DFT results

A sheet of ZrSSe was studied in PW91, where its ionization potential equals 5.74 eV.
barium monogermanide (Cmcm) (uniaxial strain ε = +1% along [001]) was studied in PBE (remark: doubtful: it includes the strain energy of another functional's geometry), where its energy relative to the unstrained cell equals -2.022 meV/atom.